- LaK2RbCl6 [R3, no. 146]: MS0 calculated band gap 5.51 eV
- Lu6TeO12 [R-3]: r2SCAN meta-GGA volume 12.8 Å³/atom
- Sn$_2$PbSiO$_8$ [C2/m, No. 12]: PET-OMAD-S (machine-learned potential) volume 11.4 Å³/atom
- C$_2$BrNO [P-1, No. 2]: DD-PBE0 calculated smallest direct gap 6.957 eV